Simulation summary

Task: estimate the DD-RSH-CAM result for B on Al's site in Al8SbAs7 [F-43m] (an ordered alloy, on the 16e site with 3 As + 1 Sb neighbours at a mean 2.49 Å).
Answer: nearest-neighbor B-As distance (charge state 0) 2.17 angstrom and distance of the B atom from the lattice site, charge 0 0.02 angstrom